Calculations on a Ga atom (bonded to 4 O; to 5 O without the defect; 3.82 Å from the defect) at interstitial H (charge -1; as H on metal; nearest metals Ga at 1.5 Å, Ga at 1.8 Å, Ga at 3.0 Å, Ga at 3.1 Å and Ga at 3.2 Å) in a-GaZnO (Ga:Zn = 5:1) with DFT-r2SCAN (remark: such values missed their lab check; a learned potential made the glass; usually not the lowest form at this charge) yield a quadrupole coupling C_Q of ⁷¹Ga of 14.8 MHz and a field-gradient asymmetry η of 0.31.

With r2SCAN with semicore states, we obtain for a Ga atom (bonded to 4 O at 1.82 to 1.89 Å) (the lower in coupling of 2 such) in InGaZnO4 (amorphous, low density, 5.53 g/cm³) (defect-free quenched configuration #6) (remark: such values missed their lab check; a learned potential made the glass; the sign means little, as η is near 1) a quadrupole coupling C_Q of ⁷¹Ga of 14.7 MHz.

Calculations on a Ga atom (with a share of the trapped electrons; neighbours O at 1.83, 1.89 and 1.97 Å; nearest metal Ga at 2.45 Å; 1.73 Å from the defect) at an O vacancy (charge 0; the missing O was bonded to 3 Ga; nearest metals Ga at 1.3 Å, Ga at 1.7 Å, Ga at 3.0 Å, Ga at 3.2 Å and Ga at 3.3 Å) in a-Ga2O3 with LAK on r2SCAN geometries (remark: such values missed their lab check; a learned potential made the glass; includes a lasting rearrangement of the glass) yield a quadrupole coupling C_Q of ⁷¹Ga of -34.8 MHz and a field-gradient asymmetry η of 0.23.

With LAK on r2SCAN geometries, we obtain for a Ga atom (bonded to 4 O; 3.51 Å from the defect) at interstitial H (charge -1; as H on metal; nearest metals In at 1.7 Å, In at 2.0 Å, Ga at 2.6 Å, Ga at 2.7 Å and Ga at 3.5 Å) in amorphous oxide with a metal composition of In:Ga:Zn = 3:2:1 (remark: such values missed their lab check; a learned potential made the glass; usually not the lowest form at this charge) a quadrupole coupling C_Q of ⁷¹Ga of -20.9 MHz.

Calculations on a Ga atom (bonded to 4 O; 3.53 Å from the defect) at an O vacancy (charge +2; the missing O was bonded to 1 In and 2 Ga; nearest metals Ga at 2.4 Å, In at 2.5 Å, Ga at 2.9 Å, Ga at 2.9 Å and Ga at 3.3 Å) in amorphous In-Ga-Zn oxide (In:Ga:Zn = 1:4:1) with LAK on r2SCAN geometries (remark: such values missed their lab check; a learned potential made the glass) yield a quadrupole coupling C_Q of ⁷¹Ga of 21.2 MHz.

Calculations on a Ga atom (bonded to 4 O; 3.80 Å from the defect) at interstitial H (charge +1; as a hydroxyl; nearest metals Ga at 2.4 Å, Ga at 2.4 Å, Ga at 2.9 Å, Ga at 3.1 Å and Ga at 3.7 Å) in a-GaZnO (Ga:Zn = 1:1) with HSE06 on r2SCAN geometries (remark: such values missed their lab check; a learned potential made the glass) yield a quadrupole coupling C_Q of ⁷¹Ga of 12.6 MHz.

With LAK on r2SCAN geometries, we obtain for a Ga atom (bonded to 5 O at 1.88 to 1.98 Å) in a-InGaO (In:Ga = 3:1) (defect-free quenched configuration #3) (remark: such values missed their lab check; a learned potential made the glass) a quadrupole coupling C_Q of ⁷¹Ga of 7.4 MHz.

With LAK on r2SCAN geometries, we obtain for a Ga atom (bonded to 4 O at 1.81 to 1.91 Å) in amorphous oxide with a metal composition of In:Ga:Zn = 2:1:1 (defect-free quenched configuration #2) (remark: such values missed their lab check; a learned potential made the glass) a quadrupole coupling C_Q of ⁷¹Ga of -22.9 MHz.

Calculations on a Ga atom (bonded to 4 O; to 5 O without the defect; 2.29 Å from the defect) at an O vacancy (charge +2; the missing O was bonded to 2 In and 1 Ga; nearest metals In at 2.2 Å, In at 2.2 Å, Ga at 2.3 Å, Ga at 3.5 Å and Ga at 3.5 Å) in a-InGaO (In:Ga = 1:1) with LAK on r2SCAN geometries (remark: such values missed their lab check; a learned potential made the glass) yield a quadrupole coupling C_Q of ⁷¹Ga of -16.2 MHz.

With LAK on r2SCAN geometries, we obtain for a Ga atom (bonded to 4 O; 2.93 Å from the defect) at interstitial H (charge -1; as H on metal; nearest metals Ga at 1.6 Å, Zn at 2.0 Å, Ga at 2.6 Å, Ga at 2.9 Å and Ga at 3.0 Å) in amorphous oxide with a metal composition of In:Ga:Zn = 1:3:2 (remark: such values missed their lab check; a learned potential made the glass; usually not the lowest form at this charge) a quadrupole coupling C_Q of ⁷¹Ga of 17.8 MHz.

With r2SCAN with semicore states, we obtain for a Ga atom (bonded to 4 O at 1.79 to 1.87 Å) in amorphous oxide with a metal composition of In:Ga:Zn = 1:1:4 (defect-free quenched configuration #1) (remark: such values missed their lab check; a learned potential made the glass) a quadrupole coupling C_Q of ⁷¹Ga of -14.7 MHz.

Calculations on a Ga atom (bonded to 4 O; to 5 O without the defect; 1.90 Å from the defect) at an O vacancy (charge +2; the missing O was bonded to 1 In, 2 Ga and 1 Zn; nearest metals Ga at 1.9 Å, Ga at 2.2 Å, Zn at 2.3 Å, In at 2.7 Å and Ga at 3.0 Å) in amorphous In-Ga-Zn oxide (In:Ga:Zn = 2:3:1) with DFT-r2SCAN (remark: such values missed their lab check; a learned potential made the glass) yield a quadrupole coupling C_Q of ⁷¹Ga of -21.5 MHz and a field-gradient asymmetry η of 0.71.

With HSE06 on r2SCAN geometries, we obtain for a Ga atom (bonded to 4 O at 1.81 to 1.99 Å) in a-GaZnO (Ga:Zn = 1:2) (defect-free quenched configuration #2) (remark: such values missed their lab check; a learned potential made the glass) a quadrupole coupling C_Q of ⁷¹Ga of 28.7 MHz.

With HSE06 on r2SCAN geometries, we obtain for a Ga atom (bonded to 4 O; 3.92 Å from the defect) at an O vacancy (charge 0; the missing O was bonded to 3 In; nearest metals In at 1.6 Å, In at 2.0 Å, In at 2.2 Å, Ga at 3.0 Å and Zn at 3.2 Å) in amorphous In-Ga-Zn oxide (In:Ga:Zn = 4:2:3) (remark: such values missed their lab check; a learned potential made the glass) a quadrupole coupling C_Q of ⁷¹Ga of 23.5 MHz.